First-principles data

Compound & Symmetry & System & Functional & Calculated min. direct gap [eV] \\
\hline
BCl3 & P63/m & at a pressure of 4 GPa & HSE06+D3 & 6.014 \\